At the RPBE on r2SCAN geometries level, platinum hopping between interstitial positions in TiTaN2 (space group I41/amd) (chemically ordered alloy) (remark: not checked against measurements) shows an E_m along [100] of 1.19 eV, a 3D migration barrier of 1.38 eV, a formation energy of the highest transition state for Pt migration, referenced to bulk Pt of 9.69 eV, an energy cost of the true interstitial over the most stable form, where it replaces a host atom on its site of 0.50 eV and a diffusion barrier between interstitial sites, excluding paths that rest on a host atom's site of 0.69 eV.
At the ωB97M-V//ωB97X-D3(BJ) level, the ligand redistribution TaH2I3(g) + SiH4(g) → TaH3I2(g) + SiH3I(g) (remark: not checked against measurements) shows an enthalpy of activation at 298 K (singlet pathway, from separated reactants) of 77.6 kJ mol⁻¹.
At the harmonic transition-state theory on RPBE//rev-vdW-DF2 level, CCCHCHO* → CHCHCC* + O* on Rh(100) shows a log10 of the forward rate constant in s⁻¹ at 200 °C of -0.7, a log10 of the forward rate constant in s⁻¹ at 300 °C of 1.7, a log10 of the forward rate constant in s⁻¹ at 400 °C of 3.3 and a log10 of the backward rate constant in site⁻¹ s⁻¹ at 300 °C and unit coverages of 0.8.
According to r2SCAN+rVV10, a surface O atom (bonded to 3 Hf; 3.2 Å below the adsorbate-free surface's top heavy atom; one of 2 alike) beside intact adsorbed Hf(NEtMe)4 on fluorinated (-111) surface of monoclinic HfO2 with 18.3 F atoms per nm² (at a coverage of 0.76/nm²) (remark: the surface is metastable, as it has a lower form; a bond of the surface opens) has a min. O-Hf bond distance of 2.01 Å and a maximum bond distance r_max(O–Hf) of 2.10 Å.
According to r2SCAN+rVV10, the etch step (*Ge)GeBr3 + Br(g) → *Ge• + GeBr4(g) (Br• breaking the last Ge-Ge back bond; once the site has reacted with 2 HBr) on Ge(111), with one H on each top Ge atom (1.25 nm² cell) (remark: its electronic state is in doubt) has an interatomic Ge-Br distance in the activated complex (bond made by the reaction) of 3.02 Å, a Ge-Ge interatomic distance at the saddle point, a bond the reaction breaks of 2.64 Å and a lower bound for the TS imaginary mode (magnitude) of 132 cm^-1.
At the rev-vdW-DF2 level, an ordered monolayer of the alkyne C12H5F17 (R-C≡CH → RCC* + ½ H2, R = 1H,1H,2H,2H-perfluorodecyl) on clean tantalum (110) surface (grafting density 2.61 molecules/nm², 1 per simulation cell) (remark: this kind of calculation missed its lab check; such changes were mostly too negative) shows a change in work function after coating (Δφ) of -0.08 eV.
According to rev-vdW-DF2//r2SCAN+rVV10, the reaction 1/2 O2(g) → O(surface) on initially clean Nb(110) after adsorption of 9.8 O atoms per nm² (surface unit cell of 0.92 nm²) (remark: r2SCAN+rVV10 missed its lab check) has a mean energy change of the reaction on going from zero to this coverage of -4.73 eV and a mean energy of reaction for raising the coverage from 6.5 per nm² to this value of -4.36 eV.
According to rev-vdW-DF2//r2SCAN+rVV10, the reaction SrBr* + F* → Sr vacancy + SrFBr(g) at a top Sr atom (originally bonded to 7 F) on SrF2(111) (1.29 nm² cell) (remark: not checked against measurements) has a desorption energy of the etching product of 6.08 eV.
According to CCSD(T)//ωB97X-D3(BJ), the gas-phase dissociative ionization e⁻ + SnH(NMe2)2 → Sn(NMe2)2 + H⁺ + 2 e⁻ (remark: not checked against measurements) has a thermodynamic threshold energy at 0 K of 14.71 eV.
At the r2SCAN+rVV10 level, the etch step *TiF + *O + HF(g) + H2O(g) → *TiF-F + *O-H + H2O(g) (HF splitting its H-F bond over TiF and O, with H2O as the proton's relay) on fluorine-covered rutile TiO2(110) slab with 5.2 atop and 5.2 bridge-site F atoms per nm² (surface unit cell of 1.15 nm²) (remark: sensitive to the slab's thickness; the surface is metastable, as it has a lower form) shows a new Ti–F bond length in the product of 1.79 Å and a new O–H bond length in the product of 0.98 Å.
According to r2SCAN+rVV10, column-ordered Y-substituted AlN (16.7% of cations, whole columns along c) in the layered hexagonal structure with the buckling fixed at zero (no external stress, supercell composition Al40Y8N48) (remark: not checked against measurements) has an a-axis length of 3.378 Å and a cell parameter c of 4.446 Å.
According to HSE06-D3(BJ)//r2SCAN+rVV10 with a ωB97M-V cluster correction, the reaction O-SnMe3* + NH3 → O-SnMe2(NH2)* + CH4 (co-reactant's ligand exchange; following O-H* + SnMe4 → O-SnMe3* + CH4; the grafted Sn is bonded to one O of the surface) on α-cristobalite SiO2(101) with 4.9 single silanols per nm² (1.63 nm² cell) (remark: r2SCAN+rVV10 missed its lab check on barriers; a higher saddle may lie on the way) has an E_act (adsorbed reactants → TS) of 1.78 eV, a transition state energy E_TS referenced to the non-interacting reactants of 1.18 eV and a backward barrier, taken as the largest minimum-to-saddle rise of 1.82 eV.
According to HISS, a Ge dangling bond (backed by three Ge) near the interface of GeO2 on Ge(001) (0.9 Å into the Ge from interface 1, total charge 0, reaction: Ge-F + H2O → Ge-OH + HF) (remark: one path at one site in one model; an end point may not be fully relaxed; HSE06 and r2SCAN have different tops; not checked against measurements) has a relative energy of the transition structure (zero: neutral passivated defect alone + gaseous H2O) of 0.67 eV.
According to r²SCAN, Ru at the coherent interface of Rh(111) with Ru(0001) (solute coverage 1 atom per 0.75 nm², 1:1 coincidence cell, 0° rotation, Ru strained -0.6% and -0.6%) (remark: this method missed its lab check; an idealized interface, with no sites tried inside the Ru; the host has moments that may be an artifact; the conductor would break within itself first) has a Rice-Wang ΔW_sep per solute, solute retained on the cleaved Ru surface (< 0 embrittling) of 1.33 eV and a ΔW_sep (solute on the Ru fracture surface) of 0.28 J m⁻².
At the r2SCAN+rVV10 level, Fe on Mo's site beside a vacancy of Te in free-standing monolayer 2H-MoTe2 (remark: such values missed their lab check) shows a charge-state transition level (2-/-) referenced to the VBM of 1.50 eV, a charge-state transition level (2-/-) under the CBM of -0.32 eV and a (-1/-2) charge transition level relative to the vacuum level of -3.58 eV.
At the r²SCAN level, an O atom (bonded to 1 In and 2 Ga; 2.41 Å from the defect) at an O vacancy with two H 3.5 and 4.1 Å away (charge 0; as two H on metals; the missing O was bonded to 1 In and 2 Ga; the metals nearest to the vacant site are Ga at 2.0 Å, In at 2.0 Å, Ga at 2.3 Å, In at 3.0 Å and In at 3.5 Å) in amorphous indium-gallium oxide (1:2 In:Ga) (remark: not checked against measurements; a learned potential made the glass; with the core hole its sign may differ) shows an initial-state oxygen 1s core-electron binding energy minus its mean value in the film without defects of 0.24 eV and a ΔE_B(O 1s, initial state) with respect to the same site in the defect-free cell of -0.11 eV.